According to ωB97M-V/SMD//B3LYP-D4, the solution-phase (aqueous) cleavage of Ge-O in GeH3-OH by the OH⁻ ion (3 additional explicit H₂O, etchant at 1 mol L⁻¹, associative reaction path) (remark: this method missed its lab check; the change with temperature is unreliable) has a ΔG‡(80 °C, largest rise from reactants or any earlier minimum) of 48.0 kJ mol⁻¹ and a common logarithm of the transition-state theory (TST) rate per bond per second in 1 molar etchant at 80 °C of 5.8.
According to ωB97M-V/SMD//B3LYP-D4, the reaction Si(OH)3-SiH2PH2 + OH⁻ in water that cleaves the Si-Si bond (cluster model of P-doped silicon) (3 additional explicit H₂O, etchant at 1 mol L⁻¹, associative reaction path) (remark: this method missed its lab check; the change with temperature is unreliable) has a ΔG‡(80 °C, largest rise from reactants or any earlier minimum) of 53.7 kJ mol⁻¹ and a common logarithm of the transition-state theory (TST) rate per bond per second in 1 molar etchant at 80 °C of 4.9.
At the ωB97M-V/SMD//B3LYP-D4 level, F⁻ attack on the germanium model cluster GeH2(GeH3)-GeH3 with Ge–Ge bond rupture in aqueous solution (1 explicit waters beyond the reactants, c(etchant) = 1 mol/L, direct, no adduct) (remark: this method missed its lab check; the change with temperature is unreliable; with so few waters the barrier may be far off; ωB97M-V's barriers for Ge and SiGe are far above those from measured etch rates) shows a ΔG‡(80 °C, largest rise from reactants or any earlier minimum) of 130.1 kJ mol⁻¹ and a common logarithm of the transition-state theory (TST) rate per bond per second in 1 molar etchant at 80 °C of -6.4.
At the ωB97M-V/SMD//B3LYP-D4 level, the aqueous cleavage of the In-As bond of In(OH)2(H2O)-AsH2 (a cluster model of InAs) by water (1 further explicit water, in pure water, hydrolysis) (remark: this method missed its lab check; the change with temperature is unreliable; the metal has fewer neighbors than in many solids, so may react far more easily than its film; the metal may hold too few waters; ωB97M-V's barriers on metals are below measured ones) shows a ΔG‡(80 °C, largest rise from reactants or any earlier minimum) of 113.1 kJ mol⁻¹, a log10 of the per-bond transition state theory rate in s⁻¹ at 80 °C in pure H2O of -3.9, a ΔG‡(160 °C, largest rise from reactants or any earlier minimum) of 125.3 kJ mol⁻¹ and a log10 of the per-bond transition state theory rate in s⁻¹ at 160 °C in pure H2O of -2.2.